DFT results

formula & symmetry & functional & formation energy from the elements [eV/atom] \\
\hline
Cs5SiBiAs2 & Pnma & DFT (r2SCAN) & -0.54 \\